r2SCAN run on Zr₄SiC₃ in Cmcm, orthorhombic finished: shear modulus = 137 GPa, modulus of elasticity in tension = 332 GPa